First-principles data

HSE06 hybrid DFT run on AsCu2SiSr in I4mm finished: lowest optical-branch frequency at the BZ center (negative for an imaginary mode) = 75.18 1/cm